Simulation summary

| crystal | symmetry | case | theory | N(E) within ~0.4 eV of EF [states/eV per atom] |
|---|---|---|---|---|
| orthorhombic LaRhNiAl2 | No. 67 | Ir_{Rh}, 1 in 6 | r²SCAN-L | 0.641 |
| tetragonal Y8Ge5Te | No. 82 | Sb_{Ge} (site 1 of 2), 1 in 10 | DFT-HSE06 | 0.653 |